formula & system & functional & remark & result \\
\hline
Li-Hf co-doped wurtzite AlN with 2.08% Li and 4.17% Hf on the cation sites & stress-free, one quasi-random Al45Hf2LiN48 cell, single domain & DFT-r2SCAN & not checked against measurements & piezoelectric constant e33 1.66 C/m²; piezoelectric constant e31 -0.61 C/m²; piezoelectric constant e15 -0.29 C/m²; piezoelectric constant e31,f of a clamped film -1.15 C/m² \\
Mg-doped wurtzite ZnO with Mg on 33.3% of cation sites & (0001) film at +1% biaxial strain, one quasi-random Zn32Mg16O48 cell, single domain & DFT-PBEsol & not checked against measurements & piezoelectric constant e33 1.56 C/m²; piezoelectric constant e31 -0.58 C/m²; piezoelectric constant e15 -0.42 C/m²; piezoelectric constant e31,f of a clamped film -1.52 C/m² \\
Mg-Hf co-doped wurtzite AlN with 12.5% Mg and 12.5% Hf on the cation sites & stress-free, one quasi-random Al36Mg6Hf6N48 cell, single domain & DFT-HSE06 & not checked against measurements & piezoelectric constant e33 2.46 C/m²; piezoelectric constant e31 -0.74 C/m²; piezoelectric constant e15 -0.26 C/m²; piezoelectric constant e31,f of a clamped film -1.98 C/m² \\
Pca2₁ ZrO2 with 3.12% Ca on cation sites, compensated by vacancies on 1.56% of O sites & (001) film at 0% biaxial strain, one quasi-random Zr31CaO63 cell, single domain, axis 1 the long one and 3 along the polarization as counted from fluorite & DFT (LDA) & not checked against measurements & piezoelectric constant e33 -1.62 C/m²; piezoelectric constant e31 -0.83 C/m²; piezoelectric constant e32 -1.68 C/m²; piezoelectric constant e15 -0.12 C/m²; piezoelectric constant e24 0.75 C/m² \\